Calculated properties

Crystal; Symmetry; Functional; Hill shear modulus [GPa]; Hill-averaged Young's modulus [GPa]; Polycrystalline Poisson's ratio ν (Hill average); Longitudinal wave speed cL in a polycrystal [km/s]; Transverse acoustic velocity vT in polycrystalline form [km/s]
Cd3 S1 Te2; Imm2; WC; 14.05; 38.48; 0.370; 3.487; 1.585